Formula; Symmetry; Case; Method; Remark; Result; observed
ordered BiSbS₁.₅Te₁.₅; -; tin-on-bismuth substitution in a sheet, 1 in 4; PBEsol; doubtful; work function 5.10 eV; -
Si₃N₄ (trisilicon tetranitride); -; slab model of the (0001) surface, about 7 Å thick, with Sb for the outermost N; HSE06@PBE; -; electron affinity 3.35 eV; -
WN (tungsten mononitride); P6₃mc; -; PBEsol; -; density of states within about 0.4 eV of the Fermi level 0.650 states/eV per atom; -
LiIn; Pm3̄m; neutral lithium-on-indium antisite, 32-atom cell; SCAN; -; density of states within about 0.4 eV of the Fermi level 0.291 states/eV per atom; -
Nb2CIn MAX phase; P63/mmc; Mo substituting for Nb, 1 in 16; PBEsol; -; density of states within about 0.4 eV of the Fermi level 0.448 states/eV per atom; -
wurtzite aluminum monophosphide (112̄0) surface; -; 9.7 Å film; HSE06@PBE; -; calculated smallest direct gap 2.776 eV; bulk AlP (zincblende, F-43m): smallest direct gap = 3.62 eV (298 K)
AuFeSe₂ (112̄0) surface; R3m; 8.2 Å film; PBE; -; calculated band gap 0.00 eV; -
zinc-blende gallium(III) antimonide; -; -; PBEsol; -; "lattice constant a 6.113 Å; mean distance to the nearest neighbour 2.647 Å; mean distance from Sb to its 4 nearest neighbours 2.647 Å"; a = 6.095 Å (diamond-like)
KSn2AsBr2; P-6m2; (11-20) surface, 4.2 Å film; PBEsol; -; surface energy 0.21 J/m²; -
SiGe; P-1; -; PBEsol; -; "lattice constant a 3.925 Å; lattice constant b 6.806 Å; lattice constant c 6.806 Å"; -
MgTiO₃ (magnesium titanium trioxide); C2/m; (100)-oriented surface, 6.3 Å film; PBE; -; "mean distance to the nearest neighbour 1.876 Å; distance between the film's outermost nuclei 6.253 Å; shortest distance between two atoms 1.814 Å"; -
ordered TiSi₀.₇₅Ge₀.₂₅; Cmmm; -; PET-OMAD-S (machine-learned potential); -; bulk modulus 126 GPa; -
SnSi₅Ge₆; P3m1; neutral germanium vacancy (site 5 of 6), 48-atom cell; r2SCAN; -; "mean outward shift of the defect site's first shell of neighbours -0.356 Å; largest shift of a host atom 0.480 Å"; -
Sn₃S₂Se₄; Cm; atomically thin sheet, 1 layer; r2SCAN+D3(BJ); doubtful; ionization potential 6.27 eV; -
ordered In₀.₅Ga₀.₅As₀.₇₅Sb₀.₂₅; Pm; -; LDA; -; volume 26.1 Å³ per atom; -
orthorhombic platinum monosilicide (001) surface; -; 5.9 Å film; PBEsol; -; surface energy 1.70 J/m²; -
V₂RuCoGe₂ (100) surface; Pmn2₁; 9.4 Å film; LDA; doubtful: it includes the strain energy of another functional's geometry; surface energy 2.20 J/m²; -
Zr₂Ta₃ (0001) surface; R3̄m; 9.8 Å film; PBE; -; work function 3.04 eV; -
HfZr₂N₂; P2/m; -; PET-MAD-S 1.6 (machine-learned potential); -; "highest zone-centre vibration of the computed cell 478.2 cm⁻¹; energy of mixing from Hf3N2 and Zr3N2 in the R-3m structure -7.666 meV/atom"; -
C54 titanium digermanide; -; -; WC; doubtful: it includes the strain energy of another functional's geometry; energy of formation -0.50 eV per atom; -
Th₂CeO₆ (001) surface; Immm; 17.5 Å film; r2SCAN; -; ionization potential 4.62 eV; -
rock-salt HfN; Fm-3m; -; PBEsol; -; density of states within about 0.4 eV of the Fermi level 0.291 states/eV per atom; -
FeCoPt₆Ni₄; I4/mmm; -; EAM (force field); -; "shear modulus (Hill average) 57.34 GPa; Young's modulus (Hill average) 158.1 GPa; highest zone-centre vibration of the computed cell 243.7 cm⁻¹; energy of mixing from CoPt3Ni2 and FePt3Ni2 in the P4/mmm structure -2.113 meV/atom; Poisson's ratio (Hill average) 0.379; longitudinal speed of sound in a polycrystal 4.206 km/s"; -
Sr₂PH (112̄0) surface; P3m1; 4.4 Å film; PBE; -; ionization potential 3.19 eV; -